Computed values

r2SCAN+rVV10 run on GdFe2Ge2 (I4/mmm) finished: density = 8.24 g/cm³, energy above competing phases = -23 meV/atom, cohesive energy = 4.92 eV/atom, states at Fermi level = 0.33 per eV per atom
r2SCAN+rVV10 run on ZnGaAsTe (Pmn21) finished: density = 5.57 g/cm³, energy above competing phases = 35 meV/atom, cohesive energy = 3.02 eV/atom
r2SCAN+U+rVV10 run on FeO(OH)·H2O (P21) finished: density = 3.44 g/cm³, energy above competing phases = 42 meV/atom [expt.: Fe(OH)3 (monoclinic, P21/c): density = 3120 kg/m³]
r2SCAN+rVV10 run on VO2(OH) (metavanadic acid) (Pnma) finished: density = 3.06 g/cm³, cohesive energy = 5.23 eV/atom